| crystal | symmetry | case | functional | remark | result |
|---|---|---|---|---|---|
| Ni9Ir2Cr | P4/mmm, no. 123 | cell parameters taken from CrFe2Ni9 | r²SCAN | - | C13 227.8 GPa; C33 375.2 GPa; C44 165.8 GPa; largest atomic spin magnetic moment 2.656 Bohr magnetons; Poisson's ratio (Voigt–Reuss–Hill average) 0.310; aggregate compressional wave velocity VP 5.949 km s⁻¹ |
| RhLiNa2H6 | P-3m1, no. 164 | - | LDA | - | C13 -3.71 GPa; C33 69.72 GPa; C44 6.26 GPa; Poisson's ratio (Voigt–Reuss–Hill average) 0.211; aggregate compressional wave velocity VP 4.092 km s⁻¹; polycrystalline shear wave velocity 2.477 km s⁻¹ |
| SrGeH6 | R-3m, no. 166 | - | r²SCAN | - | C13 11.66 GPa; C33 144.1 GPa; C44 13.65 GPa; Poisson's ratio (Voigt–Reuss–Hill average) 0.255; aggregate compressional wave velocity VP 4.726 km s⁻¹; polycrystalline shear wave velocity 2.709 km s⁻¹ |
| SnAuPd2 | P4/mmm, no. 123 | - | r²SCAN | - | C13 142.0 GPa; C33 181.3 GPa; C44 45.92 GPa; Poisson's ratio (Voigt–Reuss–Hill average) 0.397; aggregate compressional wave velocity VP 3.915 km s⁻¹; polycrystalline shear wave velocity 1.616 km s⁻¹ |
| MgAt2 | P-3m1 | - | r2SCAN+D3(BJ) | - | C13 6.35 GPa; C33 21.65 GPa; C44 5.40 GPa; Poisson's ratio (Voigt–Reuss–Hill average) 0.261 |
| FeMn3Pt4 | I4/mmm, no. 139 | - | PBEsol | not the ground state | C13 166.4 GPa; C33 277.7 GPa; C44 106.8 GPa; largest atomic spin magnetic moment 3.607 Bohr magnetons; Poisson's ratio (Voigt–Reuss–Hill average) 0.312; aggregate compressional wave velocity VP 4.244 km s⁻¹ |
| GaInNa2Se4 | I-4, no. 82 | - | PBEsol | - | C13 24.95 GPa; C33 21.84 GPa; C44 14.02 GPa; Poisson's ratio (Voigt–Reuss–Hill average) 0.368; aggregate compressional wave velocity VP 2.991 km s⁻¹; polycrystalline shear wave velocity 1.367 km s⁻¹ |
| ZnCdSr2O2S2 | P3m1, no. 156 | - | r2SCAN+rVV10 | - | C13 50.13 GPa; C33 93.13 GPa; C44 32.22 GPa; Poisson's ratio (Voigt–Reuss–Hill average) 0.312; aggregate compressional wave velocity VP 4.867 km s⁻¹; polycrystalline shear wave velocity 2.543 km s⁻¹ |
| CdZnS2 | P4/mmm | - | PBEsol | - | C13 62.82 GPa; C33 145.5 GPa; C44 40.77 GPa; Poisson's ratio (Voigt–Reuss–Hill average) 0.303; aggregate compressional wave velocity VP 5.095 km s⁻¹; polycrystalline shear wave velocity 2.707 km s⁻¹ |
| AgScSe2 | P3m1, no. 156 | - | r²SCAN | - | C13 48.99 GPa; C33 106.2 GPa; C44 8.69 GPa; Poisson's ratio (Voigt–Reuss–Hill average) 0.378; aggregate compressional wave velocity VP 3.979 km s⁻¹; polycrystalline shear wave velocity 1.760 km s⁻¹ |
| NiPtHf2Ge2 | R3m, no. 160 | - | r²SCAN | - | C13 101.5 GPa; C33 283.2 GPa; C44 74.46 GPa; Poisson's ratio (Voigt–Reuss–Hill average) 0.293; aggregate compressional wave velocity VP 4.737 km s⁻¹; polycrystalline shear wave velocity 2.563 km s⁻¹ |
| Fe2NiAlC | P4/mmm | - | LDA | - | C13 125.8 GPa; C33 451.3 GPa; C44 86.31 GPa; largest atomic spin magnetic moment 0.596 Bohr magnetons; E_MCA (positive: easy axis, negative: easy plane) -0.031 meV atom⁻¹; MCA energy density (+ easy axis, − easy plane) -0.510 MJ/m³ |